Simulation summary

RPBE on r²SCAN geometries predicts that Ti substituting for Zr in amorphous Zr<sub>41</sub>Si<sub>11</sub>N<sub>48</sub> (averaged over sites) (remark: not checked against measurements; a learned potential made the glass; sites were chosen for an easy hop of the host's atom) has an attractive interaction energy with a neighbouring Zr vacancy (negative if repulsive) of -0.11 eV, an activation barrier for a jump into an adjacent vacant Zr site of 1.59 eV and a relative activation energy for vacancy hopping vs Zr (barrier difference less binding) of -0.12 eV.

DFT-r2SCAN gives B on Zr's site in amorphous Zr41Si11N48 (mean over sites) (remark: not checked against measurements; a learned potential made the glass; some hops differ from the host atom's; some hops don't start from their lowest state; sites were chosen for an easy hop of the host's atom) an attractive interaction energy with a neighbouring Zr vacancy (negative if repulsive) of 0.07 eV and a relative activation energy for vacancy hopping vs Zr (barrier difference less binding) of -0.98 eV.